elementary step cyclo[C(CH$_2$CH$_3$)(SiI$_3$)CHCHCHCH]* → cyclo[C(CH$_2$CH$_3$)(SiI$_2$)CHCHCHCH]* + I* on the Ni/Si-terminated NiSi(111) surface by harmonic transition-state theory on r2SCAN+rVV10//rev-vdW-DF2 (remark: the same calculation in rev-vdW-DF2 missed its lab check on barriers; the barrier may be too low, as DFT didn't follow the whole path) -> decadic logarithm of the forward rate coefficient in s⁻¹ at 200 °C 5.7, decadic logarithm of the forward rate coefficient in s⁻¹ at 300 °C 7.1, decadic logarithm of the forward rate coefficient in s⁻¹ at 400 °C 8.1, log10 k$_b$ (s⁻¹ per site, unit coverages) at 300 °C -10.0, reactive sticking coefficient at 300 °C (log10) 0.0
cyclo[CH$_2$CH$_2$CH$_2$CHCH]* → cyclo[CH$_2$CH$_2$CHCHCH]* + H* on Mo(110) by harmonic transition-state theory on optB88-vdW//rev-vdW-DF2 (remark: the same calculation in rev-vdW-DF2 missed its lab check on barriers) -> decadic logarithm of the forward rate coefficient in s⁻¹ at 200 °C 9.6, decadic logarithm of the forward rate coefficient in s⁻¹ at 300 °C 10.2, decadic logarithm of the forward rate coefficient in s⁻¹ at 400 °C 10.6, log10 k$_b$ (s⁻¹ per site, unit coverages) at 300 °C 6.7, reactive sticking coefficient at 300 °C (log10) 0.0
loss of one H atom from adsorbed C$_2$H$_4$ to the surface, forming CH$_2$CH* and H*, on Al-terminated CuAl$_2$(001) (θ phase) by harmonic transition-state theory on RPBE//rev-vdW-DF2 -> decadic logarithm of the forward rate coefficient in s⁻¹ at 200 °C -1.5, decadic logarithm of the forward rate coefficient in s⁻¹ at 300 °C 1.0, decadic logarithm of the forward rate coefficient in s⁻¹ at 400 °C 2.8, log10 k$_b$ (s⁻¹ per site, unit coverages) at 300 °C 1.4, reactive sticking coefficient at 300 °C (log10) -10.0
scission of surface-bound CH$_3$NH into surface-bound CH$_3$ and NH on the Al/Ir termination of IrAl(110) by harmonic transition-state theory on optB88-vdW//rev-vdW-DF2 (remark: the same calculation in rev-vdW-DF2 missed its lab check on barriers; a lower path, on which other bonds change too, may exist) -> decadic logarithm of the forward rate coefficient in s⁻¹ at 200 °C -5.9, decadic logarithm of the forward rate coefficient in s⁻¹ at 300 °C -2.4, decadic logarithm of the forward rate coefficient in s⁻¹ at 400 °C 0.1, log10 k$_b$ (s⁻¹ per site, unit coverages) at 300 °C -5.4
splitting of CHNH* into CH* and NH* on the Mo$_3$Si(110) surface with silicon as the outermost layer by harmonic transition-state theory on rev-vdW-DF2 (remark: this method missed its lab check on barriers) -> decadic logarithm of the forward rate coefficient in s⁻¹ at 200 °C 3.9, decadic logarithm of the forward rate coefficient in s⁻¹ at 300 °C 5.5, decadic logarithm of the forward rate coefficient in s⁻¹ at 400 °C 6.7, log10 k$_b$ (s⁻¹ per site, unit coverages) at 300 °C 1.7
conversion of adsorbed Co(tmeda)Cl$_2$ and adsorbed AlH$_2$ to adsorbed Co(tmeda)Cl and adsorbed AlH$_2$Cl on the Al/Co termination of CoAl(110), tmeda: tetramethylethylenediamine by harmonic transition-state theory on rev-vdW-DF2 (remark: this method missed its lab check on barriers; only an estimate, as no saddle converged; further bonds break past the saddle) -> log10 of the forward rate constant in site⁻¹ s⁻¹ at 200 °C and unit coverages 4.1, log10 of the forward rate constant in site⁻¹ s⁻¹ at 300 °C and unit coverages 5.6, log10 of the forward rate constant in site⁻¹ s⁻¹ at 400 °C and unit coverages 6.7, log10 k$_b$ (s⁻¹ per site, unit coverages) at 300 °C -7.6
SiCH3* → CH3* + Si* step on the Si-terminated NiSi2(111) slab by harmonic transition-state theory on RPBE//rev-vdW-DF2 -> decadic logarithm of the forward rate coefficient in s⁻¹ at 200 °C 1.3, decadic logarithm of the forward rate coefficient in s⁻¹ at 300 °C 3.3, decadic logarithm of the forward rate coefficient in s⁻¹ at 400 °C 4.7, log10 k$_b$ (s⁻¹ per site, unit coverages) at 300 °C 0.2
(CH$_3$)$_3$CNH$_2$(a) → (CH$_3$)$_3$CNH(a) + H(a) on the Si-terminated (112) face of the tetragonal polymorph of WSi$_2$ by harmonic transition-state theory on RPBE//rev-vdW-DF2 -> decadic logarithm of the forward rate coefficient in s⁻¹ at 200 °C 3.7, decadic logarithm of the forward rate coefficient in s⁻¹ at 300 °C 5.3, decadic logarithm of the forward rate coefficient in s⁻¹ at 400 °C 6.5, log10 k$_b$ (s⁻¹ per site, unit coverages) at 300 °C -0.6, reactive sticking coefficient at 300 °C (log10) -7.7
breakup of surface-bound Al(N(CH$_3$)$_2$)I into AlI and N(CH$_3$)$_2$ adsorbates on aluminum-terminated gamma-TiAl(110) by harmonic transition-state theory on RPBE//rev-vdW-DF2 -> decadic logarithm of the forward rate coefficient in s⁻¹ at 200 °C 4.3, decadic logarithm of the forward rate coefficient in s⁻¹ at 300 °C 5.9, decadic logarithm of the forward rate coefficient in s⁻¹ at 400 °C 7.0, log10 k$_b$ (s⁻¹ per site, unit coverages) at 300 °C 9.2
reaction CH4* → CH3* + H* on Al-terminated RuAl(100) precovered with 5.6 CH3 per nm², lateral cell area: 1.07 nm² by harmonic transition-state theory on rev-vdW-DF2 (remark: this method missed its lab check on clean surfaces' barriers) -> decadic logarithm of the forward rate coefficient in s⁻¹ at 200 °C -3.6, decadic logarithm of the forward rate coefficient in s⁻¹ at 300 °C -1.1, decadic logarithm of the forward rate coefficient in s⁻¹ at 400 °C 0.6, common logarithm of the reaction probability per surface collision from the gas phase at 300 °C, layer blocking not included -13.2
CH$_3$CH* decomposition to CH$_3$* and CH* over the N-terminated (10$\bar{1}$1) facet of epsilon-TaN by harmonic transition-state theory on optB88-vdW//rev-vdW-DF2 (remark: the same calculation in rev-vdW-DF2 missed its lab check on barriers) -> decadic logarithm of the forward rate coefficient in s⁻¹ at 200 °C 7.4, decadic logarithm of the forward rate coefficient in s⁻¹ at 300 °C 8.4, decadic logarithm of the forward rate coefficient in s⁻¹ at 400 °C 9.1, log10 k$_b$ (s⁻¹ per site, unit coverages) at 300 °C 0.7
the reaction CH3C(CH)O* + O* → CH3C(C)O* + OH* on Cu(111) by harmonic transition-state theory on r2SCAN+rVV10//rev-vdW-DF2 (remark: the same calculation in rev-vdW-DF2 missed its lab check on barriers) -> log10 of the forward rate constant in site⁻¹ s⁻¹ at 200 °C and unit coverages 0.2, log10 of the forward rate constant in site⁻¹ s⁻¹ at 300 °C and unit coverages 2.4, log10 of the forward rate constant in site⁻¹ s⁻¹ at 400 °C and unit coverages 4.0, log10 k$_b$ (s⁻¹ per site, unit coverages) at 300 °C 4.3
surface decomposition of N(CH$_3$)$_2$* to CH$_3$NCH$_2$* + H* on the Si termination of TiSi$_2$(111) in the C54 phase by harmonic transition-state theory on rev-vdW-DF2 (remark: this method missed its lab check on barriers) -> decadic logarithm of the forward rate coefficient in s⁻¹ at 200 °C 1.6, decadic logarithm of the forward rate coefficient in s⁻¹ at 300 °C 3.5, decadic logarithm of the forward rate coefficient in s⁻¹ at 400 °C 4.9, log10 k$_b$ (s⁻¹ per site, unit coverages) at 300 °C 4.0
reaction Ru(C6H6)* → Ru(cyclo[CCHCHCHCHCH])* + H* on Ru/Si-terminated CsCl-type RuSi(110) by harmonic transition-state theory on RPBE//rev-vdW-DF2 -> decadic logarithm of the forward rate coefficient in s⁻¹ at 200 °C -7.5, decadic logarithm of the forward rate coefficient in s⁻¹ at 300 °C -4.0, decadic logarithm of the forward rate coefficient in s⁻¹ at 400 °C -1.6, log10 k$_b$ (s⁻¹ per site, unit coverages) at 300 °C 9.6
elementary step MoO$_2$N* → MoO$_2$* + N* over Mo/N-terminated β-Mo$_2$N(001) by harmonic transition-state theory on r2SCAN+rVV10//rev-vdW-DF2 (remark: the same calculation in rev-vdW-DF2 missed its lab check on barriers) -> decadic logarithm of the forward rate coefficient in s⁻¹ at 200 °C 3.6, decadic logarithm of the forward rate coefficient in s⁻¹ at 300 °C 5.3, decadic logarithm of the forward rate coefficient in s⁻¹ at 400 °C 6.4, log10 k$_b$ (s⁻¹ per site, unit coverages) at 300 °C 1.5
protonation of adsorbed acac by H$_2$O* to form Hacac* and OH* on Ni(111), Hacac: acetylacetone (enol), acac: acetylacetonate by harmonic transition-state theory on RPBE//rev-vdW-DF2 -> log10 of the forward rate constant in site⁻¹ s⁻¹ at 200 °C and unit coverages 9.1, log10 of the forward rate constant in site⁻¹ s⁻¹ at 300 °C and unit coverages 9.5, log10 of the forward rate constant in site⁻¹ s⁻¹ at 400 °C and unit coverages 9.8, log10 k$_b$ (s⁻¹ per site, unit coverages) at 300 °C 11.8
dissociation step *CC(O)O → *CO$_2$ + *C on the (10$\bar{1}$5) facet of Ru by harmonic transition-state theory on rev-vdW-DF2 (remark: this method missed its lab check on barriers) -> decadic logarithm of the forward rate coefficient in s⁻¹ at 200 °C 2.5, decadic logarithm of the forward rate coefficient in s⁻¹ at 300 °C 4.5, decadic logarithm of the forward rate coefficient in s⁻¹ at 400 °C 5.9, log10 k$_b$ (s⁻¹ per site, unit coverages) at 300 °C 4.2
CH$_3$CHCHC(ads) → CH$_2$CHCHC(ads) + H(ads) on the Ir(111) surface by harmonic transition-state theory on rev-vdW-DF2 (remark: this method missed its lab check on barriers) -> decadic logarithm of the forward rate coefficient in s⁻¹ at 200 °C 6.9, decadic logarithm of the forward rate coefficient in s⁻¹ at 300 °C 7.9, decadic logarithm of the forward rate coefficient in s⁻¹ at 400 °C 8.6, log10 k$_b$ (s⁻¹ per site, unit coverages) at 300 °C 5.6
COOH* ⟶ CO$_2$* + H* at the Si-terminated (011) facet of RhSi (MnP structure type, lattice constants b < a < c) by harmonic transition-state theory on RPBE//rev-vdW-DF2 -> decadic logarithm of the forward rate coefficient in s⁻¹ at 200 °C 6.1, decadic logarithm of the forward rate coefficient in s⁻¹ at 300 °C 7.3, decadic logarithm of the forward rate coefficient in s⁻¹ at 400 °C 8.1, log10 k$_b$ (s⁻¹ per site, unit coverages) at 300 °C 3.6
reaction NH3* + F* → NH2* + HF* on Rh(111) precovered with 6.0 N per nm², lateral cell area: 1.01 nm² by harmonic transition-state theory on RPBE//rev-vdW-DF2 (remark: the layer has a lower arrangement that the search missed; a lower minimum lies just before the saddle) -> log10 of the forward rate constant in site⁻¹ s⁻¹ at 200 °C and unit coverages 3.8, log10 of the forward rate constant in site⁻¹ s⁻¹ at 300 °C and unit coverages 5.4, log10 of the forward rate constant in site⁻¹ s⁻¹ at 400 °C and unit coverages 6.4
splitting of adsorbed SiI$_2$N(CH$_3$)$_2$ into adsorbed SiIN(CH$_3$)$_2$ and one iodine adatom on the silicon-terminated (10$\bar{1}$1) plane of hexagonal MoSi$_2$ by harmonic transition-state theory on optB88-vdW//rev-vdW-DF2 (remark: the same calculation in rev-vdW-DF2 missed its lab check on barriers) -> decadic logarithm of the forward rate coefficient in s⁻¹ at 200 °C 12.4, decadic logarithm of the forward rate coefficient in s⁻¹ at 300 °C 12.4, decadic logarithm of the forward rate coefficient in s⁻¹ at 400 °C 12.4
WO$_2$I(ads) → WOI(ads) + O(ads) on the W(110) surface by harmonic transition-state theory on optB88-vdW//rev-vdW-DF2 (remark: the same calculation in rev-vdW-DF2 missed its lab check on barriers; the saddle has no imaginary mode on a rigid slab) -> decadic logarithm of the forward rate coefficient in s⁻¹ at 200 °C 8.7, decadic logarithm of the forward rate coefficient in s⁻¹ at 300 °C 9.3, decadic logarithm of the forward rate coefficient in s⁻¹ at 400 °C 9.8, log10 k$_b$ (s⁻¹ per site, unit coverages) at 300 °C 0.6
CH$_3$C(CH)NH$_2$* → CH$_3$C(CH)NH* + H* on the Si-terminated CoSi$_2$(111) surface by harmonic transition-state theory on r2SCAN+rVV10//rev-vdW-DF2 (remark: the same calculation in rev-vdW-DF2 missed its lab check on barriers) -> decadic logarithm of the forward rate coefficient in s⁻¹ at 200 °C 5.4, decadic logarithm of the forward rate coefficient in s⁻¹ at 300 °C 6.6, decadic logarithm of the forward rate coefficient in s⁻¹ at 400 °C 7.4, log10 k$_b$ (s⁻¹ per site, unit coverages) at 300 °C -0.3
the reaction Ta((CH3)3CN)(N(CH3)2)3* → Ta(CH3C(CH2)(CH3)N)(N(CH3)2)3* + H* on Si-terminated TaSi2(10-12) by harmonic transition-state theory on rev-vdW-DF2 (remark: this method missed its lab check on barriers) -> decadic logarithm of the forward rate coefficient in s⁻¹ at 200 °C -1.6, decadic logarithm of the forward rate coefficient in s⁻¹ at 300 °C 0.7, decadic logarithm of the forward rate coefficient in s⁻¹ at 400 °C 2.4, log10 k$_b$ (s⁻¹ per site, unit coverages) at 300 °C -2.1, reactive sticking coefficient at 300 °C (log10) -2.4
CoI* → Co* + I* step on the (100) surface of CoSi with mixed Co/Si termination by harmonic transition-state theory on RPBE//rev-vdW-DF2 -> decadic logarithm of the forward rate coefficient in s⁻¹ at 200 °C 4.2, decadic logarithm of the forward rate coefficient in s⁻¹ at 300 °C 5.6, decadic logarithm of the forward rate coefficient in s⁻¹ at 400 °C 6.7, log10 k$_b$ (s⁻¹ per site, unit coverages) at 300 °C 11.7
fragmentation of surface-bound Al(CH$_3$CH(CH$_2$)CH$_3$)3Br into Al(CH$_3$CH(CH$_2$)CH$_3$)2Br and CH$_3$CH(CH$_2$)CH$_3$ adsorbates on the aluminum-terminated (110) face of Al$_3$Ti by harmonic transition-state theory on rev-vdW-DF2 (remark: this method missed its lab check on barriers; only an estimate, as no saddle converged) -> decadic logarithm of the forward rate coefficient in s⁻¹ at 200 °C 7.2, decadic logarithm of the forward rate coefficient in s⁻¹ at 300 °C 8.1, decadic logarithm of the forward rate coefficient in s⁻¹ at 400 °C 8.7, log10 k$_b$ (s⁻¹ per site, unit coverages) at 300 °C 5.5
surface step CH$_3$CH(CH)NC(CH$_3$)NCH(CH)CH$_3$* + O* → CH$_3$CH(C)NC(CH$_3$)NCH(CH)CH$_3$* + OH* on the (0001) face of cobalt by harmonic transition-state theory on rev-vdW-DF2 (remark: this method missed its lab check on barriers) -> log10 of the forward rate constant in site⁻¹ s⁻¹ at 200 °C and unit coverages -0.3, log10 of the forward rate constant in site⁻¹ s⁻¹ at 300 °C and unit coverages 2.1, log10 of the forward rate constant in site⁻¹ s⁻¹ at 400 °C and unit coverages 3.8, log10 k$_b$ (s⁻¹ per site, unit coverages) at 300 °C 4.0
decomposition of chemisorbed or physisorbed C$_2$H$_2$ to surface-bound CHC and H on Al/Sc-terminated Al$_3$Sc(111) by harmonic transition-state theory on optB88-vdW//rev-vdW-DF2 (remark: the same calculation in rev-vdW-DF2 missed its lab check on barriers) -> decadic logarithm of the forward rate coefficient in s⁻¹ at 200 °C -0.7, decadic logarithm of the forward rate coefficient in s⁻¹ at 300 °C 1.8, decadic logarithm of the forward rate coefficient in s⁻¹ at 400 °C 3.5, log10 k$_b$ (s⁻¹ per site, unit coverages) at 300 °C 3.8, reactive sticking coefficient at 300 °C (log10) 0.0
the reaction RhI* → Rh* + I* on Al/Rh-terminated RhAl(110) by harmonic transition-state theory on rev-vdW-DF2 (remark: this method missed its lab check on barriers) -> decadic logarithm of the forward rate coefficient in s⁻¹ at 200 °C 8.4, decadic logarithm of the forward rate coefficient in s⁻¹ at 300 °C 9.1, decadic logarithm of the forward rate coefficient in s⁻¹ at 400 °C 9.6, log10 k$_b$ (s⁻¹ per site, unit coverages) at 300 °C 10.1
the reaction Sc(CH3NC(CH3)NCH2)(Me-amd)2* → Sc(Me-amd)2* + CH3NC(CH3)NCH2* on Sc/Si-terminated ScSi(010) (axes c < a < b), Me-amd: N,N'-dimethylacetamidinate by harmonic transition-state theory on RPBE//rev-vdW-DF2 (remark: the program warned about an electronic state) -> decadic logarithm of the forward rate coefficient in s⁻¹ at 200 °C 3.2, decadic logarithm of the forward rate coefficient in s⁻¹ at 300 °C 4.6, decadic logarithm of the forward rate coefficient in s⁻¹ at 400 °C 5.7, log10 k$_b$ (s⁻¹ per site, unit coverages) at 300 °C -0.3